porous organosilicate glass (SiCOH) with a CH3:Si ratio of 2:3 (Si27C18O45H54 model), reaction Si-CH3 + HF → Si-F + CH4 of one molecule with one Si-CH3 bond, at one 1.84 Å bond picked for a low transition state, with the attacked Si bonded to O at 1.62, O at 1.62, O at 1.63 and C at 1.84 Å, and the leaving C to H at 1.09, H at 1.10, H at 1.10 and Si at 1.84 Å at angles of 110°, 111° and 111° to the bond, at the transition state; r²SCAN+rVV10 (remark: the glass is a bond-switching model); imaginary-mode wavenumber with the rest of the host held rigid 512 cm^-1; Si···C separation of the attacked centre and the leaving atom 2.10 Å; separation between the Si under attack and the incoming molecule's F 2.09 Å; internuclear distance r from the transferred H to the F of the attacking molecule 1.31 Å; distance between the leaving C and the transferred H 1.25 Å
hydrogenated amorphous silicon carbonitride (SiCN:H) with 39% H (modelled as Si36N22C28H54), reaction Si-N + HCl → Si-Cl + H-N of one molecule with one Si-N bond, at one 1.79 Å bond picked for a low product and as typical, with the attacked Si bonded to 4 N, and the leaving N to 3 Si at angles of 112° and 127° to the bond, at the transition state; r²SCAN+rVV10 (remark: the glass is a bond-switching model; the highest of 3 saddles; a higher saddle may lie on the way); imaginary-mode wavenumber with the rest of the host held rigid 990 cm^-1; Si···N separation of the attacked centre and the leaving atom 1.78 Å; separation between the Si under attack and the incoming molecule's Cl 3.19 Å; internuclear distance r from the transferred H to the Cl of the attacking molecule 1.65 Å; distance between the leaving N and the transferred H 3.42 Å